We ran HSEsol on the (10-10) surface of In5Sn [R32] (6.6 Å film) and found that its calculated bandgap is 0.00 eV.
When a thin (110)-oriented layer of Al₄Ni₃Ru₂Ti (about 8 Å thick, with Pt for the outermost Al) is calculated with HSE12s, the calculated bandgap is 0.00 eV.